DFT results

crystal; space group; functional; mean distance from the Pb site to its 6 nearest neighbours [Å]
Pb2TeSe6; No. 12; r²SCAN+rVV10; 3.075
Pb2GeSiO8; C2/m; r2SCAN; 2.140
In2PbBr2I2; No. 12; PBEsol; 3.078
PbPtO4; No. 10; PBEsol; 2.195
SrPbNb2O8; C2/m; HSE06; 2.148
PbSnZn2Te4; No. 12; r2SCAN; 3.204
PbSiO4; No. 13; r2SCAN; 2.192